Computed values

* Ta6Cr5Al (Immm, #71): r²SCAN Ta 5d orbital occupancy per atom 4.0, barycentre of the filled part of the Ta 5d band referenced to the Fermi energy -2.14 eV, Cr 3d orbital occupancy per atom 5.2, barycentre of the filled part of the Cr 3d band referenced to the Fermi energy -1.39 eV, Al 3p orbital occupancy per atom 2.4, barycentre of the filled part of the Al 3p band referenced to the Fermi energy -3.10 eV